Calculations on Sn4Hg4Te3Se5 (Cmm2) with r²SCAN+rVV10 yield a V/N of 30.5 Å^3/atom.